trigonal Al1 La1 N2 (P3_121) | HSEsol | ΔEf -1.55 eV atom⁻¹
MgTiN2 (I-42d) | r2SCAN | magnetization M 0.00 μB/atom
monoclinic B1 C2 Li3 (C2/m) | r2SCAN, for the best-conducting or the mean polarisation | lowest plasmon energy for the most conductive or the average polarisation 3.05 eV
tetragonal Ag2 Cd1 O4 Si1 (I-4) | r2SCAN | G-modulus 17 GPa | elastic modulus 49 GPa
tetragonal Al2 Co1 Mn1 (P4/mmm) | r2SCAN | density 5.63 g cm⁻³ | ΔE vs. competing phases 20 meV/atom | cohesive energy 4.19 eV atom⁻¹ | density of states at the Fermi level 0.33 per eV per atom
trigonal Al4 K1 La1 Si4 (P-3m1) | r2SCAN, with independent particles | 365 nm k value of the film 2.45 | optical constant n of the film at a wavelength of 365 nm 3.74
hexagonal Al1 C2 V3 (P6_3/mmc), (10-11) surface | r2SCAN | surface energy 2.39 J m-2
cubic Ni3 O4 Zn1 (Pm-3m), temperature: 300, grain: 20 | r2SCAN+U (remark: without scattering by spins) | r2SCAN+U Boltzmann-transport lattice thermal conductivity κl along the highest-κ direction at 300 K 28.42 W/(m·K) | average lattice thermal conductivity of the isotopically pure crystal at 300 K (BTE, r2SCAN+U) 29.06 W/(m·K) | κph,a (300 K, r2SCAN+U BTE) 28.42 W/(m·K) | κ_lat,b (300 K, BTE, r²SCAN+U) 28.42 W/(m·K) | r²SCAN+U Boltzmann transport lattice thermal conductivity κ_lat along [001] at 300 K 28.42 W/(m·K)